Formula & Space group & System & Method & Remark & Substitution energy [eV] \\
\hline
CdInSbSe & R3m & Zn substituting for Cd, 1 in 7 & r²SCAN & - & 0.18 \\
2H-niobium disulfide & P6$_{3}$/mmc, no. 194 & selenium atom occupying a sulfur lattice site, 1/16 substitution & HSE06+D3(BJ) & doubtful: it includes the strain energy of another functional's geometry & 0.16 \\